Calculated properties

According to HISS, an O vacancy with added H near the interface of amorphous HfO2 on amorphous InGaZnO4 (5.7 Å into the amorphous HfO2 from interface 1) (remark: one site in one model; a lower structure may be missing; not checked against measurements) has a binding energy (positive if bound) relative to a free H atom (charge +2 before and after) of -0.06 eV.

According to HSE06, an As dangling bond (backed by one Al, one Ga and one In) with added H near the interface of Al2O3 on As-terminated In0.5Ga0.5As(001) (1.1 Å into the In0.5Ga0.5As from interface 1, the upper As-terminated (001) face of In0.5Ga0.5As against Al2O3) (remark: one site in one model; a lower structure may be missing; not checked against measurements) has a binding energy (positive if bound) relative to a free H atom (charge 0 before and after) of 2.80 eV, a binding energy (positive if bound) relative to a free H atom (Fermi level at the VBM of In0.5Ga0.5As) of 2.24 eV, a binding energy (positive if bound) relative to a free H atom (Fermi level at mid-gap of In0.5Ga0.5As) of 2.50 eV and a binding energy (positive if bound) relative to a free H atom (Fermi level at the CBM of In0.5Ga0.5As) of 2.76 eV.

At the HISS level, W on Ga's site with added H near the interface of amorphous HfO2 on amorphous InGa3Zn2O8 (1.5 Å into the amorphous InGa3Zn2O8 from interface 1) (remark: one site in one model; includes a wider rearrangement of the stack; not checked against measurements) shows a binding energy (positive if bound) relative to a free H atom (Fermi level at the CBM of amorphous InGa3Zn2O8) of 3.27 eV.

According to HISS, oxygen-vacancy–hydrogen complex near the interface of an amorphous HfO2 film on amorphous SiO2 (0.3 Å into the amorphous HfO2 from interface 1) (remark: one site in one model; its depth differs with its charge; not checked against measurements) has a binding energy (positive if bound) relative to a free H atom (Fermi level at the CBM of amorphous HfO2) of 4.27 eV.